formula  symmetry  case  method  E_f(defect) at E_F = (E_V + E_C)/2 for the most favorable chemical potentials [eV]  energy to form the interstitial from its elemental reservoir at a mid-gap Fermi level [eV]
Cd3Se2S  Cc  Mg in an interstitial position  the study of a defect (r2SCAN+rVV10, against HSE06's band edges)  0.53  -1.29